{"compound": "Ru3MnV2(101) slab", "space_group": "P4/mmm, No. 123", "system": "8.5 Å thick film", "method": "r2SCAN meta-GGA", "remark": "not the ground state", "magnetic moment [μ_B/atom]": 0.94}
{"compound": "TiTl2LiCl6", "system": "(10-10) film, approximately 12 Å thick, indexed in the ordered unit cell, with F on the outermost Cl sites", "method": "HSE06 hybrid DFT", "magnetic moment [μ_B/atom]": 0.10}
{"compound": "Rh3Ru", "system": "(100) film, ~8 Å thick, outermost Ru replaced by Fe", "method": "DFT (PBEsol)", "magnetic moment [μ_B/atom]": 0.46}
{"compound": "Fe3Co", "space_group": "P4/nmm", "system": "(100) surface, 8.4 Å film", "method": "EV93", "magnetic moment [μ_B/atom]": 2.52}
{"compound": "Zr2FeIn", "space_group": "P4/mmm", "method": "DFT-LDA", "magnetic moment [μ_B/atom]": 0.13}
{"compound": "V3Ti5O16", "space_group": "P1, No. 1", "method": "HSE06 hybrid DFT", "magnetic moment [μ_B/atom]": 0.12}
{"compound": "BiCeLi3As", "space_group": "C2/m, No. 12", "method": "PBEsol+SOC", "magnetic moment [μ_B/atom]": 0.15}
{"compound": "Al2CuO4 spinel", "method": "AM05", "magnetic moment [μ_B/atom]": 0.14}